Simulation summary

MACE-MPA-0 (machine-learned potential) run on tetragonal intermetallic CaCoGa6 in P4/mmm finished: K0 = 62 GPa
HSE06+D3 run on C4H6N2S2Sn in Pmmn (remark: doubtful) finished: hole effective mass mh* harmonically averaged over directions = 1.953 m_0
r2SCAN run on monoclinic tin lead oxide (Sn3PbO8) in Pm, +1% biaxial strain in the (001) plane finished: optical transition energy (median) = 7.597 eV, total energy per atom referenced to zero strain = 1.403 meV atom⁻¹, mean in-plane normal stress in the tension-positive convention = 2.024 GPa
SOGGA11 run on hexagonal molybdenum vanadium sulfide (Mo3VS8) in P-6m2, at 4.5 GPa (remark: doubtful: the run may have ended in a false, metastable or unconverged electronic or spin state) finished: N(E) within ~0.4 eV of EF = 0.222 states/eV per atom, maximum spin magnetic moment on a single atom = 0.000 μB
LDA run on tetragonal Ag1 Br2 H1 in I4/mcm (remark: without LO-TO splitting) finished: ω_max(Γ) = 1022 cm^-1
r2SCAN run on orthorhombic copper cobalt iodide (Cu2CoI4) in Fmm2, +2.25% biaxial strain in the (001) plane finished: strong-absorption edge at α = 10 × 10⁴ cm⁻¹ = 1.299 eV, reflectance at 589 nm = 14.74 %, index of refraction at 589 nm = 2.072, extinction coefficient k at 589 nm = 0.532, index of refraction at 193 nm = 2.528, extinction coefficient k at 193 nm = 1.130
r2SCAN run on monoclinic hafnium tantalum carbide (Hf5TaC6) in C2/m finished: ΔEf = -1.14 eV atom⁻¹
r2SCAN run on rhombohedral Cd1 Pb3 Se2 Te2 in R-3m, +0.75% biaxial strain in the (11-20) plane finished: hole effective mass mh* harmonically averaged over directions = 0.348 m_0, total energy per atom referenced to zero strain = 0.607 meV atom⁻¹, mean in-plane normal stress in the tension-positive convention = 0.468 GPa
HSE06 run on Ag2InGaSe4 in P-3m1 finished: volume = 26.0 Å3/atom
PBEsol run on monoclinic rhodium manganese selenide (Rh2MnSe6) in C2/m finished: magnetic moment per atom = 0.18 μB/atom
r2SCAN+rVV10 run on tetragonal ordered Mg1.5Cd0.5SnS3 in P4mm (remark: doubtful: the gap is so narrow that the bands may be crossed or inverted) finished: calculated Eg^dir = 0.974 eV
HSE06+D3(BJ) run on C6H10INO2 in P-1, at 2 GPa finished: calculated band gap Eg = 4.99 eV